We ran DFT-r2SCAN on Mo segregated to a substitutional site at the Σ5 (310)[001] STGB in fcc Cu (GB coverage: 1 Mo/(0.20 nm²), loading: tension along the GB normal, T: 0 K, lateral lattice: fixed, bicrystal: 40 sites, min. width: 3.6 Å, GB spacing: 12 Å) (remark: not checked against measurements) and found that its ideal tensile strength change vs. pristine GB is 21.7 %.